[r²SCAN+rVV10] single Pd atom on freestanding graphene with a H-terminated four-atom hole (one C and its three neighbours), one H on each of 6 rim atoms, at the highest point of the minimum-energy path through the sheet: minimum Pd–H distance = 2.02 Å